First-principles data

We ran HISS + transition-state theory with r²SCAN prefactors on H_i defect in amorphous In-Ga-Zn oxide, cation ratio In:Ga:Zn = 4:2:3 (168-atom sample no. 2) (remark: a learned potential made the glass; the activation energy is too high, to judge by measurements; the highest saddle's energy is only estimated) and found that its activation energy of the defect's diffusivity (charge +1, 100 to 400 °C) is 1.54 eV and its log10 of the diffusivity's Arrhenius prefactor in cm²/s (charge +1, 100 to 400 °C) is -0.8.